| Compound | Space group | Theory | 4d orbital population per Zr atom (occupied states) | Band center ε_4d − EF of occupied Zr states [eV] | 4p orbital population per Se atom (occupied states) | Band center ε_4p − EF of occupied Se states [eV] |
|---|---|---|---|---|---|---|
| tetragonal Zr2Se | P4/nmm | DFT-r2SCAN | 3.1 | -1.75 | 4.5 | -4.80 |